First-principles data

Compound; Symmetry; System; Method; Remark; Equilibrium activation energy for diffusion by the Ta vacancy mechanism, relative to its most stable site (Ta-rich limit) [eV]; Equilibrium activation energy for diffusion by the Ta vacancy mechanism, relative to its most stable site (Si-rich limit) [eV]
hexagonal TaSi2; P6_222; Fe dissolved, rich limits set by the pure elements or spontaneous vacancies, ignoring other compounds; PBEsol on r²SCAN geometries; "the same calculation in r2SCAN missed its lab check; this route is in doubt"; 9.62; 6.76